Computed values

a tetragonal P4mm PbTiO3(001) ferroelectric capacitor with Pt(001) electrodes under short-circuit boundary conditions (16 cation planes thick, ending in TiO2 below and PbO above, fcc Pt strained to fit the film, abrupt single-domain model, polarized toward the top interface) was studied in r²SCAN+rVV10 (remark: not checked against measurements), where its zero-field polarization along the film normal for the mid-film geometry equals 92.9 μC/cm², its mid-film electric displacement equals 92.8 μC/cm², its mid-film ε_⊥ (vs. bulk clamped to the film's in-plane lattice) equals 0.3 % and its mean out-of-plane polar cation–anion off-centring in the bulk material equals 0.41 Å.
An O atom (bonded to 3 In; to 3 In and 1 Zn without the defect; 1.82 Å from the defect) at an O vacancy (charge +2; the missing O was bonded to 2 In and 1 Zn; nearest metals In at 2.0 Å, In at 2.1 Å, Zn at 2.3 Å, Ga at 3.1 Å and Zn at 3.2 Å) in amorphous InGaZnO4 of low density (5.24 g/cm³) was studied in HSE06 on r²SCAN geometries (remark: such values missed their lab check; a learned potential made the glass; includes a lasting rearrangement of the glass), where its NQCC C_Q for ¹⁷O equals 5.15 MHz.
The reaction O-H* + HfCp(NMe2)3 → O-Hf(NMe2)3* + CpH (HfCp(NMe2)3 = (cyclopentadienyl)tris(dimethylamido)hafnium) on amorphous HfO2 with 6.7 OH/nm² (lateral cell area: 1.19 nm²) was studied in rev-vdW-DF2//r²SCAN+rVV10 (remark: r2SCAN+rVV10 missed its lab check on barriers; a higher saddle may lie on the way; crowded by its periodic images; includes a rearrangement of the surface; one patch of a glass that a learned potential made; other bonds change too), where its activation barrier relative to the adsorbed state equals 1.00 eV.
Within a mean-field microkinetic model on RPBE//rev-vdW-DF2 (worse than guessing on published processes), thermal-mode ALD of NiAl, step 1 Ni(PF3)4, step 2 Al(CH3)3, step 3 H2, on the NiAl(110) growth surface with both Al and Ni in the terminating layer (doses: 10 Pa for 2 s then 100 Pa for 10 s then 100 Pa for 10 s, with 5 s purges) (remark: this model missed its lab check; no growth of NiAl, with solid C favoured; that may be false, as this functional puts deposition too far uphill; not yet steady) is found to have a net Al growth per cycle at 300 °C of 0.00 atoms/nm² and a net Ni growth per cycle at 300 °C of 0.00 atoms/nm².
Hf2Zn [I4/mmm] (r2SCAN structure) was studied in r²SCAN with spin–orbit coupling, where its areal ballistic conductance for transport normal to the (001) plane equals 0.380 ×10¹⁵ S/m², its areal ballistic conductance for transport normal to the (100) plane equals 0.652 ×10¹⁵ S/m², its areal ballistic conductance for transport normal to the (110) plane equals 0.649 ×10¹⁵ S/m², its areal ballistic conductance for transport normal to the (101) plane equals 0.637 ×10¹⁵ S/m² and its areal ballistic conductance for transport normal to the (111) plane equals 0.643 ×10¹⁵ S/m².
Within r²SCAN+rVV10, the reaction GaCl3* → Ga vacancy + GaCl3(g) at a top Ga atom (originally bonded to 3 F and 2 O) on fluorinated β-Ga2O3 (010) surface with an F coverage of 11.6 nm⁻² (lateral cell area of 1.37 nm²) (remark: not checked against measurements; a state may be metastable; the surface is metastable, as it has a lower form) is found to have a desorption energy (E_des) of the etch product of 3.60 eV.
A Zn atom (bonded to 4 O at 1.91 to 2.04 Å) in amorphous multicomponent oxide with In, Ga and Zn cations in a mole ratio of 5:1:3 (melt-quench model no. 4, without defects) was studied in LAK on r²SCAN geometries (remark: such values missed their lab check; a learned potential made the glass), where its zinc-67 quadrupolar coupling C_Q equals -20.4 MHz.
A Zn atom (bonded to 4 O; to 5 O without the defect; 3.51 Å from the defect) at an O vacancy holding two H (charge +2; as one H on metal and a hydroxyl; the missing O was bonded to 4 In; nearest metals In at 1.9 Å, In at 2.2 Å, In at 2.3 Å, In at 2.3 Å and Zn at 3.5 Å) in amorphous InZnO_x (In/Zn = 1/1) was studied in HSE06 on r²SCAN geometries (remark: such values missed their lab check; a learned potential made the glass), where its zinc-67 quadrupolar coupling C_Q equals 19.3 MHz.
Within rev-vdW-DF2//r²SCAN+rVV10, the reaction HF(g) → F(surface) + 1/2 H2(g) on F adsorbed on clean Mo(100), coverage 30.3 nm⁻² (lateral cell area of 0.79 nm²) (remark: r2SCAN+rVV10 missed its lab check; a rebuilt layer, which a real surface needn't reach; its electronic state is in doubt; r2SCAN+rVV10's magnetism here may be an artefact) is found to have an average reaction energy from zero to this coverage of -0.76 eV.
Within ωB97M-V//ωB97X-D3(BJ), gaseous Mo(cod)(CO)4 (name: tetracarbonyl(1,5-cyclooctadiene)molybdenum) is found to have a Mo 4d weight in the hole orbital created by vertical ionization of 67 %, an O 2p weight in the hole orbital created by vertical ionization of 16 %, a C 2p weight in the hole orbital created by vertical ionization of 14 % and a r_rms of the orbital vacated on vertical ionisation of 1.8 Å.
A Ga atom (neighbours O at 1.83, 1.92 and 1.96 Å; H at 2.19 Å; nearest metal Ga at 2.87 Å; 1.34 Å from the defect) with the most spin in its sphere at an O vacancy holding one H (charge 0; as H on metal; the missing O was bonded to 3 Ga; nearest metals Ga at 1.3 Å, Ga at 1.7 Å, Ga at 2.8 Å, Ga at 3.3 Å and Ga at 3.5 Å) in amorphous GaZnO_x (Ga/Zn = 5/1) was studied in LAK on r²SCAN geometries (remark: not checked against measurements; a learned potential made the glass; the isotropic part lacks core polarization; this form is never the stable one in HSE06), where its A_iso(⁶⁹Ga) equals 1788 MHz, its smallest-magnitude principal value of the ⁶⁹Ga hyperfine tensor equals 1732 MHz, its intermediate-magnitude ⁶⁹Ga A-tensor principal component equals 1737 MHz and its ⁶⁹Ga HFC tensor principal value of greatest magnitude equals 1894 MHz.
Within HSE06 on r²SCAN+rVV10 geometries, wurtzite AlN with 8.33% La on the cation sublattice, the La atoms occupying only every other basal plane (mechanically free, Al44La4N48 cell, homogeneous polarity inversion along the layered hexagonal pathway) (remark: not checked against measurements) is found to have a polarization reversal barrier of 318.3 meV per formula unit.
Au on Al's site in InAl7N8 [Cm] (an ordered alloy, on the 4b site with 4 N neighbours at a mean 1.90 Å) was studied in G0W0 from r²SCAN + r²SCAN relaxation energies (remark: spin-orbit coupling matters here, and is left out; less sure for a partly filled d or f shell; a lower state may be missing; the host's gap may be too narrow; not converged with the cell's size; not checked against measurements), where its (0/−1) charge transition level above the VBM equals 1.97 eV.
An O atom (neighbours Zn at 1.94 Å (which has 5 O), In at 2.04 Å (6 O), In at 2.05 Å (5 O); 3.16 Å from the defect) at an O vacancy (charge 0; the missing O was bonded to 3 In and 1 Zn; nearest metals In at 1.9 Å, In at 2.0 Å, In at 2.4 Å, Zn at 2.7 Å and Ga at 3.6 Å) in amorphous multicomponent oxide with In, Ga and Zn cations in a mole ratio of 4:1:1 was studied in HSE06 on r²SCAN geometries (remark: such values missed their lab check; a learned potential made the glass; it may ionize in a larger cell), where its NQCC C_Q for ¹⁷O equals 4.99 MHz and its quadrupolar asymmetry equals 0.02.
*MoO2(NH2) → *MoO(NH)(OH) on β-Mo2N(001) (Mo/N termination) was studied in harmonic transition-state theory on rev-vdW-DF2 (remark: this method missed its lab check on barriers), where its log10 of the forward rate constant in s⁻¹ at 200 °C equals -1.9, its log10 of the forward rate constant in s⁻¹ at 300 °C equals 0.7, its log10 of the forward rate constant in s⁻¹ at 400 °C equals 2.5 and its log10 k_b(300 °C) in s⁻¹, backward reaction equals 6.1.
Within PBEsol + Boltzmann transport, Pt2Mo-type VNi2 (remark: the same calculation in r2SCAN missed its lab check) is found to have an a-axis electron mean free path at 295 K, ρλ/ρ_ph of 4.70 nm, an electron mean free path in the b direction at 295 K, as the ρλ product over the electron-phonon resistivity of 5.20 nm, a phonon-limited electron mean free path at 295 K along the c axis, calculated as ρλ divided by the phonon-limited resistivity of 4.76 nm, an electron mean free path along [100], weighted by contribution to the current, at 295 K of 6.12 nm, a b-axis electron mean free path at 295 K (current-weighted average) of 5.58 nm and a current-weighted average electronic mean free path in the c direction at 295 K of 5.46 nm.
Within one-shot HSE06 on r²SCAN+rVV10 orbitals and geometries, an isolated Al2O3(100) slab of 6 cation layers built from the θ phase (C2/m) (indices referred to a 11.8 × 2.9 × 5.6 Å cell, in-plane lattice parameters optimized, as-cut areas used, clean surfaces) (remark: this method missed its lab check; the k-mesh can miss a band edge) is found to have a depth of the bulk valence band maximum below the average of the two surface vacuum levels of 7.88 eV.
Within r²SCAN+rVV10, one H2O molecule in Si44N62H26 model of a-SiN:H with 20% hydrogen content (saddle point at one cell's diffusion bottleneck, centred 0.76 Å from the closest atom of the pristine glass, with a shortest contact of 1.76 Å (H–H)) (remark: the glass is a bond-switching model; for the intact gas, which may also react with the glass; the gas reacts beyond the saddle) is found to have an ω_harm of the guest (highest mode, fixed host) of 3690 cm^-1, an ω_harm of the guest (2nd highest mode, fixed host) of 3520 cm^-1, a 3rd largest harmonic wavenumber of the guest species with the host immobilized of 1600 cm^-1, a guest harm. vib. freq. (4th highest, glass fixed) of 790 cm^-1, a guest harm. vib. freq. (5th highest, glass fixed) of 720 cm^-1 and a guest harm. vib. freq. (6th highest, glass fixed) of 440 cm^-1.
An O atom (bonded to 1 In, 1 Ga and 2 Zn; 3.61 Å from the defect) at interstitial H (charge +1; as a hydroxyl; nearest metals Zn at 2.3 Å, Zn at 2.3 Å, In at 2.6 Å, Ga at 2.8 Å and In at 3.0 Å) in amorphous multicomponent oxide with In, Ga and Zn cations in a mole ratio of 2:1:1 was studied in DFT-r2SCAN (remark: not checked against measurements; a learned potential made the glass; without the cell's charged background, about 0.2 eV higher per unit of positive charge; with the core hole its sign may differ), where its O 1s binding energy shift without final-state effects, relative to the O average in the defect-free film equals 0.71 eV and its O 1s binding energy shift without final-state effects, relative to the same atom in the absence of the defect equals 0.15 eV.
Within r²SCAN+rVV10, w-Al0.75Sc0.25N:La with La at 16.7% of cation sites ((0001) thin film, in-plane biaxial strain +3%, one Al28Sc12La8N48 quasirandom supercell, homogeneous ferroelectric switching along the path through the planar h-BN-like configuration) (remark: this method missed its lab check; real films switch at far lower fields) is found to have an ideal coercive field from the steepest point of the switching energy profile, forward of 19.7 MV/cm and an intrinsic switching field from the maximum slope of the energy path, backward of 20.9 MV/cm.
Within rev-vdW-DF2, the reaction Rh(CH2CHCH2)3(g) + 3/2 H2(g) → Rh(s) + 3 CH3CHCH2(g) (remark: this method missed its lab check, putting depositions too far uphill) is found to have a reaction energy (electronic) of -1.94 eV, a ΔG_rxn (200 °C, each gas at 1 bar) of -2.59 eV, a ΔG_rxn (300 °C, each gas at 1 bar) of -2.77 eV and a ΔG_rxn (400 °C, each gas at 1 bar) of -2.94 eV.
Within rev-vdW-DF2, CH2CCH adsorbed on Cu(111) is found to have a d(C_ads–Cu_surf), shortest of 2.10 Å, a longest C–H bond in the adsorbed species of 1.10 Å and a longest C-C bond length in the adsorbate of 1.37 Å.
a van der Waals heterostructure of monolayer ZrSe2 on polar monolayer In2S3 (α-In2Se3 structure) (commensurate 1×1/1×1 heterobilayer, strain applied to the polar layer, whose dipole points at ZrSe2 on its 4-fold coordinated face) was studied in rev-vdW-DF2 with spin-orbit coupling (remark: not checked against measurements), where its VBM at Γ relative to the vacuum level above equals -5.522 eV, its proportion of the valence-band-edge state localised in layer 1 from the bottom equals 100 %, its proportion of the valence-band-edge state localised in layer 2 from the bottom equals 0.00 %, its E_CBM at M w.r.t. the vacuum above the top surface equals -5.356 eV, its fraction of the CBM state localized on layer 1 from the bottom equals 1 % and its fraction of the CBM state localized on layer 2 from the bottom equals 99 %.
The etch step (*O)3SiCl + H2O(g) → (*O)2SiCl(OH) + *OH (H2O breaking the Si-O back bond) on SiO2(101) surface in the α-cristobalite phase with a silanol number of 4.9 OH/nm² (single silanols) (periodic slab with a lateral area of 1.63 nm²) was studied in HSE06-D3(BJ)//r²SCAN+rVV10 with a ωB97M-V cluster correction (remark: r2SCAN+rVV10 missed its lab check on barriers; a higher saddle may lie on the way), where its E_a (from the adsorbed state) equals 1.81 eV, its relative TS energy (separated reactants = 0) equals 1.19 eV and its ΔE‡_rev equals 1.19 eV.
Within r²SCAN + one-dimensional multiphonon theory with HSE06 coupling, an oxygen monovacancy in hexagonal lanthana (O site type: 6 × La at mean 2.73 Å, spin polarization 0 μB at q = 0 and 1 μB at q = -1) (remark: one charge is never the lowest (negative U); one charge would lose its carrier to a band; from an extrapolated curve; such values missed their lab check badly, and real capture can be far faster) is found to have a direct multiphonon electron capture cross-section at 300 K, charge state 0 of 4.6e-18 cm².
Within LAK on r²SCAN geometries, a Ga atom (bonded to 5 O and 1 H; to 5 O without the defect; 1.76 Å from the defect) at an O vacancy holding one H (charge +1; as H on metal; the missing O was bonded to 2 In and 2 Ga; nearest metals Ga at 1.8 Å, Ga at 2.2 Å, In at 2.3 Å, In at 2.7 Å and Ga at 3.5 Å) in amorphous InGaO_x (In/Ga = 1/2) (remark: such values missed their lab check; a learned potential made the glass; includes a lasting rearrangement of the glass; the sign means little, as η is near 1) is found to have a C_Q(⁷¹Ga) of 14.7 MHz.
pseudomorphic Ni on Co(0001) (2 monolayers) was studied in r²SCAN+rVV10, where its surface work function equals 4.96 eV, its minimum first-layer–substrate Co distance equals 2.46 Å, its average Bader charge of the first-layer atoms equals -0.03 e, its magnitude of the topmost atomic layer's Hirshfeld magnetic moment per atom (spin only) equals 0.78 μ_B and its d-band center (ε_d) of the topmost layer relative to E_F equals -1.78 eV.
The reaction Sn* + 4 F* + Ga(NMe2)3(g) → Sn vacancy + SnF3(NMe2)(g) + GaF(NMe2)2(g) at a top Sn atom (originally bonded to 6 F) on (001) SnF4 surface (lateral cell area of 1.65 nm²) was studied in r²SCAN+rVV10 (remark: this method missed its lab check on which materials etch), where its overall reaction energy per atom removed equals 4.16 eV.
The A step (close-packed, with a square microfacet) on the (111) surface of Ag [Fm-3m] (unreconstructed, one layer high, from the vicinal (557) surface with terraces 14.1 Å wide) was studied in RPBE on rescaled PBEsol geometries (remark: such dipoles came out smaller than the few measured ones), where its step-edge dipole p_step per unit cell along the step (positive if the work function drops) equals 0.086 D.
A fluorine interstitial defect in zinc-blende boron arsenide ([defect] = 1×10²⁰ cm⁻³, q = -1, ignoring scattering from mobile carriers) was studied in r²SCAN + T-matrix and Boltzmann transport (remark: this method missed its lab check on dopants that give free carriers), where its average inverse phonon lifetime due to defects at 1.5 THz equals 0.14 ns⁻¹, its average inverse phonon lifetime due to defects at 2 THz equals 0.48 ns⁻¹, its average inverse phonon lifetime due to defects at 3 THz equals 3.2 ns⁻¹, its average inverse phonon lifetime due to defects at 4 THz equals 18 ns⁻¹, its average inverse phonon lifetime due to defects at 6 THz equals 23 ns⁻¹ and its average inverse phonon lifetime due to defects at 8 THz equals 14 ns⁻¹.
Within scalar-relativistic r²SCAN, an isolated pair of neutral Xe and Os atoms (lowest electronic state found, spin-unrestricted) is found to have a N_α − N_β at R = 1.5 Å of 2, a N_α − N_β at R = 1.6 Å of 2, a N_α − N_β at R = 1.8 Å of 2, a N_α − N_β at R = 2 Å of 2, a N_α − N_β at R = 2.4 Å of 4 and a N_α − N_β at R = 2.6 Å of 4.
the reaction Ni(tmeda)* + O* → Ni(CH3N(CH3)CH2CHN(CH3)CH3)* + OH* on Ni(111) (tmeda: tetramethylethylenediamine) was studied in RPBE//rev-vdW-DF2 (remark: this method puts whole depositions too far uphill), where its reaction energy relative to isolated adsorbed species, without coadsorbate interactions equals 0.69 eV.